First-principles data

* hfac (hexafluoroacetylacetonate) H-loss step Ir(hfac)(CO)2* → Ir(CF3C(O)CC(CF3)O)(CO)2* + H* on Ir(111) precovered with 15.5 Zn per nm², 1.61 nm² cell, hfac: hexafluoroacetylacetonate: harmonic transition-state theory on RPBE//rev-vdW-DF2 (remark: may be too fast, as any rise to the separated fragments isn't counted) log₁₀ of the surface reaction probability per collision from the gas phase at 300 °C -33.1
* elementary step Si2H6* → SiH3SiH2* + H* on Cl-covered Rh(211) with 5.6 preadsorbed Cl atoms per nm², slab area 1.07 × 10⁻¹⁴ cm² per cell: harmonic transition-state theory on RPBE//rev-vdW-DF2 (remark: the saddle has no imaginary mode on a rigid slab; the saddle is mainly another motion than the bond's breaking) decadic logarithm of the reactive sticking coefficient at 300 °C in the absence of blocking by the layer -7.9
* reaction Ni(CH2CHCH2)(Cp)* → Ni(CH2CHCH)(Cp)* + H* on Ni-terminated δ-Ni2Si(100) (axes b < a < c) precovered with 5.7 CH3 per nm², slab area 1.05 × 10⁻¹⁴ cm² per cell: harmonic transition-state theory on RPBE//rev-vdW-DF2 (remark: the layer rearranges into a higher form than its reference, and a lower one may exist; may be too fast, as any rise to the separated fragments isn't counted) decadic logarithm of the reactive sticking coefficient at 300 °C in the absence of blocking by the layer -25.4
* H transfer to the surface (Si2H6* → SiH3SiH2* + H*) on the Si-terminated TaSi2(10-12) slab with a preadsorbed F layer of 15.7 atoms nm⁻², slab area 1.53 × 10⁻¹⁴ cm² per cell: harmonic transition-state theory on RPBE//rev-vdW-DF2 (remark: the layer has a lower arrangement that the search missed; the surface itself rearranges; counts from the reactant's rearranged layer; the search may have missed a lower arrangement of the layer; may include a further rebuilding of the surface) decadic logarithm of the reactive sticking coefficient at 300 °C in the absence of blocking by the layer -14.6